{"compound": "In2Te5", "space_group": "Cmc21", "system": "sheet, 1 layer", "method": "rev-vdW-DF2", "formation energy from the elements [eV per atom]": -0.09}
{"compound": "IrNiSi4", "space_group": "R-3m, rhombohedral", "method": "DFT-PBEsol", "D(E) averaged from about 0.4 eV below to about 0.4 eV above EF [states/eV per atom]": 0.236}
{"compound": "ordered In0.2Al0.8(110) surface", "space_group": "I4/mmm, tetragonal", "system": "8.5 Å slab", "method": "DFT-PBE", "vacuum work function [eV]": 4.13}
{"compound": "Ni2GaAl", "space_group": "Fm-3m", "system": "(110) surface, 8.1 Å film", "method": "WC", "remark": "doubtful: it includes the strain energy of another functional's geometry", "γ_surf [J m⁻²]": 1.65}
{"compound": "Mn2PdNi", "system": "(110) slab, around 8 Å in thickness, indices relative to the ordered structure's axes, outermost Mn exchanged for V", "method": "DFT-PBEsol", "vacuum work function [eV]": 4.56}
{"compound": "2H-SiC(10-10) surface", "system": "hydrogen-terminated film, 13.3 Å thick", "method": "DFT-r2SCAN", "E_vac − E_CBM [eV]": 2.14}
{"compound": "ordered Ga0.375Al0.625P", "space_group": "P3m1, trigonal", "system": "S_P center (next to 2 Al and 2 Ga), 1 out of 16", "method": "DFT (LDA)", "remark": "doubtful: it includes the strain energy of another functional's geometry", "substitution energy E_sub [eV]": 0.02}
{"compound": "AgAl", "space_group": "R-3m", "system": "(11-20) surface, 5.8 Å film", "method": "WC", "D(E) averaged from about 0.2 eV below to about 0.2 eV above EF [states/eV per atom]": 0.308}
{"compound": "ordered Hf0.25Ti0.75", "space_group": "Imm2, orthorhombic", "method": "PET-OMat-S (machine-learned potential)", "ΔH_mix from the P63/mmc end members Hf and Ti [meV per atom]": 36.12}
{"compound": "Pt3PdGeSi3", "space_group": "Pm, monoclinic", "system": "V_Ge⁰ center, 32-atom host supercell, chemical potentials taken from the elemental phases", "method": "DFT-r2SCAN", "formation energy E_f [eV]": 0.50}
{"compound": "ordered Si1.5Ge0.5C(100) surface", "space_group": "Imm2, orthorhombic", "system": "9.6 Å slab", "method": "RPBE+D3", "E_vac − E_CBM [eV]": 4.59}
{"compound": "MgCd2Pr", "space_group": "Fm-3m", "method": "DFT-PBE", "D(E) averaged from about 0.4 eV below to about 0.4 eV above EF [states/eV per atom]": 1.693, "spin polarization near EF [%]": 74.94, "Voigt–Reuss–Hill shear modulus [GPa]": 22.92, "modulus of elasticity (Hill average) [GPa]": 59.24, "elastic tensor component C11 [GPa]": 66.00, "elastic tensor component C12 [GPa]": 38.44}
{"compound": "Ba4Zr3PbO12", "space_group": "Im-3m, cubic", "method": "SevenNet-0 (machine-learned potential)", "volume per atom [A^3/atom]": 15.6}
{"compound": "ordered Hf0.5Zr0.5O2(110) surface", "space_group": "I41/a, tetragonal", "system": "7.1 Å slab", "method": "DFT-PBE", "E_vac − E_CBM [eV]": 2.25}
{"compound": "TiSSe", "space_group": "P3m1, trigonal", "method": "PBE+D3(BJ)", "volume per atom [A^3/atom]": 19.3}
{"compound": "GaAlNAs", "space_group": "R3m", "method": "WC", "D(E) averaged from about 0.4 eV below to about 0.4 eV above EF [states/eV per atom]": 0.154}